compound  symmetry  case  theory  remark  result
ordered GaTe$_{0.375}$Se$_{0.625}$  Pm, #6  As on the Te site (site 1 of 3), site fraction 1/6  rVV10  -  calculated electronic gap between occupied and empty levels 0.000 eV
wurtzite-stannite CdCu$_2$SiS$_4$  -  Sn on the S site (site 2 of 3), site fraction 1/16  HISS  -  calculated electronic gap between occupied and empty levels 0.929 eV
PtSnS  Pca21  neutral Sn-on-Pt antisite, 24-atom cell  PBEsol  -  calculated electronic gap between occupied and empty levels 0.000 eV
PtSe  P42/m  neutral Pt interstitial, 32-atom cell  HSE06  -  calculated electronic gap between occupied and empty levels 0.073 eV
brownmillerite In$_2$Sr$_2$O$_5$  -  P on the O site (site 1 of 3), site fraction 1/20  GW (G₀W₀@r2SCAN)  -  calculated electronic gap between occupied and empty levels 1.003 eV
LiSc2RuO6  P21/c  Ca substituting for Sc, 1 in 8  HSE06  not the ground state  calculated electronic gap between occupied and empty levels 1.028 eV; total spin magnetic moment of the cell 11 μB; largest on-site spin moment 1.816 μB
stannite copper cadmium tin selenide  -  W on the Cu site, site fraction 1/8  r2SCAN+D3(BJ)  -  calculated electronic gap between occupied and empty levels 0.000 eV
RbTe (rubidium telluride)  Pbam, #55  Ba on the Rb site, site fraction 1/16  SCAN+rVV10  doubtful: a missing or small moment may come from starting with too little spin, or none  calculated electronic gap between occupied and empty levels 0.000 eV
Y$_3$Sc$_4$N$_7$ (yttrium scandium nitride)  I4mm, #107  Zr on the Sc site (site 1 of 4), doped with 25% zirconium  HSE06  -  calculated electronic gap between occupied and empty levels 0.000 eV
1T-titanium disulfide  P$\bar{3}$m1, #164  -  PBEsol+SOC  -  calculated electronic gap between occupied and empty levels 0.000 eV
yttrium(III) selenide (Y$_2$Se$_3$)  C2/m, #12  neutral Y-site vacancy (site 3 of 3), 30 atoms per supercell  DD-r2SCANH  -  calculated electronic gap between occupied and empty levels 1.325 eV; total spin magnetic moment of the cell 1 μB; largest on-site spin moment 0.560 μB
Ag$_3$PSe$_4$  I$\bar{4}$2m, #121  Pb on the Ag site (site 1 of 2), site fraction 1/12  vdW-DF2  -  calculated electronic gap between occupied and empty levels 0.000 eV
manganese gallate (MnGa$_2$O$_4$)  I$\bar{4}$, #82  Fe on the Mn site, site fraction 1/5  HISS  -  calculated electronic gap between occupied and empty levels 2.918 eV; total spin magnetic moment of the cell 24 μB; largest on-site spin moment 4.329 μB
alpha-silver aluminate  -  Cr on the Ag site, doped with 14.3% chromium  PBEsol  -  calculated electronic gap between occupied and empty levels 0.249 eV
InAgP$_2$Se$_6$  P$\bar{3}$1c, #163  Mg on the Ag site, site fraction 1/4  HSE06+D3(BJ)  -  calculated electronic gap between occupied and empty levels 0.000 eV
cesium tin fluoride (CsSnF$_3$)  Pnma, #62  neutral F-site vacancy (site 2 of 3), 40 atoms per supercell  PBE0-1/3  -  calculated electronic gap between occupied and empty levels 2.942 eV; total spin magnetic moment of the cell 1 μB; largest on-site spin moment 0.104 μB
fergusonite lanthanum niobate  C2/c, #15  Ru on the Nb site, site fraction 1/4  HSE06  -  calculated electronic gap between occupied and empty levels 1.854 eV; total spin magnetic moment of the cell 1 μB; largest on-site spin moment 0.555 μB
ordered Cd$_{0.25}$Hg$_{0.75}$S  I$\bar{4}$2m, #121  Sb on the Cd site, site fraction 1/4  SG4  -  calculated electronic gap between occupied and empty levels 0.000 eV
2H-copper aluminum oxide  P6$_3$/mmc, #194  Pt on the Al site, site fraction 1/8  HSE06  doubtful: the cell's symmetry or starting geometry may have kept it from a lower structure  calculated electronic gap between occupied and empty levels 0.000 eV
intermetallic FeGaAl  I4mm, #107  neutral Fe-on-Ga antisite, 27 atoms per supercell  r2SCAN+rVV10  -  calculated electronic gap between occupied and empty levels 0.000 eV
TlSe-type In$_{0.5}$Ga$_{0.5}$Te  I4/mcm, #140  Be on the Ga site, site fraction 1/8  WC  -  calculated electronic gap between occupied and empty levels 0.000 eV
ordered Si$_{0.5}$Ge$_{0.3}$Sn$_{0.2}$  Cm, #8  neutral Sn-site vacancy (next to 4 Ge), 30 atoms per supercell  SCAN  -  calculated electronic gap between occupied and empty levels 0.000 eV
CdI2-type silicon disulfide  P$\bar{3}$m1, #164  Mo on the Si site, site fraction 1/9  HSE06  -  calculated electronic gap between occupied and empty levels 0.969 eV; total spin magnetic moment of the cell 2 μB; largest on-site spin moment 1.424 μB
intermetallic Li$_2$MgCdBi$_2$  P$\bar{4}$m2, #115  -  PBEsol  -  calculated electronic gap between occupied and empty levels 0.000 eV